DFT-r2SCAN gives the B interstitial at the coincidence-lattice interface between C54 TiSi₂(001) and N-terminated TiN(111) (most stable site, one solute atom per 1.38 nm², matched at 7:19 surface cells, rotated by 4.2°, TiN strained by -3.1% and -3.6%, with a the shortest axis and c the longest) (remark: an idealized interface, with no sites tried inside the TiN) a nearest N neighbour distance from the B solute of 1.48 Å, a B solute charge from Bader analysis of 0.10 e and a B solute Voronoi volume of 10.9 Å3.